Formula & System & Method & Ge–Si_LG distance (LG: leaving group) [Å] \\
\hline
intermediate in the aqueous oxidation of the Ge-Si bond of Ge(SiH3)3-SiH3 (a cluster model of SiGe) by H2O2 with F⁻ & 3 further explicit waters, etchant at 1 mol/L, its parts already together, multistep oxidation; at this point: with the bond whole & B3LYP-D4/C-PCM & 2.606 \\
INT2 of the aqueous Ge–Si bond cleavage in the Ge(SiH$_3$)$_2$(OH)–SiH$_3$ cluster (SiGe model) by OH⁻ with N(CH$_3$)$_4$⁺ & 3 further explicit waters, etchant at 1 mol/L, its parts already together, associative path; at this point: with the bond broken and a new group on the center & B3LYP-D4/C-PCM & 4.295 \\